| Formula | Symmetry | Method | Energy relative to the I41/a phase [meV per atom] |
|---|---|---|---|
| niobium oxide NbO2 | Pbca, #61 | MACE-MPA-0 (machine-learned potential) | 55.52 |